PET-OMAD-S+D3(BJ) (machine-learned potential) predicts that the (0 1 0) face of monoclinic ZnCu2SiS3Te (Cm) (3.8 Å slab) has a specific surface energy of 0.81 J m-2.
N12-SX predicts that the (1 1 0) face of orthorhombic AlCsSe2 (Ama2) (8.3 Å slab) (remark: doubtful: it includes the strain energy of another functional's geometry) has a specific surface energy of 0.43 J m-2.
r2SCAN-L predicts that orthorhombic PdFr2Sb (Amm2) has a N(E) within ~0.4 eV of EF of 0.659 states/eV per atom.
PBEsol gives orthorhombic Ga4PdRh3Y2 (C222) a N(E) within ~0.4 eV of EF of 0.571 states/eV per atom.
r2SCAN+D3(BJ)-ATM gives the P_Se defect in tetragonal In5AgS4Se4 (P-42m) (site fraction 1/8) (remark: doubtful: the k-mesh, or the interpolation on it, may be too coarse) a total magnetization of the cell of 0.195 Bohr magnetons and a highest spin magnetic moment among all atomic sites of 0.087 Bohr magnetons.
TM predicts that the (1 1 0) face of gamma-iron disilicide (9.4 Å slab) has a specific surface energy of 1.92 J m-2.
PBEsol predicts that triclinic Zn2Ba2PSbO (P1) (remark: doubtful: it relaxed to a cell whose proportions differ from the given one's by over 8%) has a CBM effective mass of 0.23 mₑ.
r2SCAN gives monoclinic ordered HgS0.4Se0.6 (Cm) a crystallographic density Dx of 7.673 g/cm³, an average nearest-neighbor distance ⟨dNN⟩ of 2.609 Å, an a-axis length of 14.29 Å, a cell parameter along the b axis of 4.308 Å, a c lattice constant of 10.55 Å and a lattice parameter β (conventional cell) of 119.6 degrees.